TaNbRu₄Co₂ (I4/mmm) by DFT-PBEsol → bulk modulus 288 GPa
Pb₃ZnSeTe₃ (Amm2) by DFT-r2SCAN → mean electron effective mass 0.23 electron masses
ZnSnSe (P3m1) by r²SCAN+SOC → formation energy -0.2 eV per atom
L12 Ni₃Ga by DFT-HSE06 → net magnetic moment 0.3 μB per atom [experiment: Ni3Ga (Pm-3m): saturation moment per atom 0.029 μB (doped with 0.1 at.% Fe; printed per Fe atom, magnetization)]
MnAu₂Ga (Fm3̄m), +2.4% uniaxial strain along [110], other dimensions held by DFT-r2SCAN (remark: without LO-TO splitting) → highest zone-center phonon frequency 159 cm⁻¹
LiCa₂AgBr₆ (R3), on the lattice of LiCa2AgCl6 by DFT-r2SCAN → static dielectric constant 7
VCr3B2 (Fmm2) by DFT-PBEsol → lowest optical phonon at the zone centre (negative if imaginary) -138.6 cm⁻¹
Mg2YLu2In (P3m1) by MACE-MPA-0 (machine-learned potential) → shear modulus (Hill average) 26.33 GPa, Young's modulus (Hill average) 67.46 GPa, highest zone-centre vibration of the computed cell 208.4 cm⁻¹, energy of mixing from Mg2Y3In and Mg2Lu3In in the P-3m1 structure 0.765 meV/atom, Poisson's ratio (Hill average) 0.281, longitudinal speed of sound in a polycrystal 3.672 km/s
TaNiB (Cmcm) by DFT-r2SCAN → electron-phonon coupling constant λ 0.253, electrons' mean free path at 300 K 9.537 nm
SrCa3Te2S2 (Cmmm), +1.5% biaxial strain in the (001) plane, other dimensions held by PET-MAD-S 1.6 (machine-learned potential) → energy relative to the unstrained cell 4.402 meV/atom, mean in-plane stress, positive in tension 1.551 GPa
D022 VPt₃ (I4/mmm), -0.75% uniaxial strain along [110] by DFT-r2SCAN (remark: without LO-TO splitting) → highest zone-center phonon frequency 194 cm⁻¹
Mg₅OTe₄ (I4̄m2) by r²SCAN+D3(BJ) (remark: doubtful) → hole mass (harmonic mean over directions) 0.654 m_e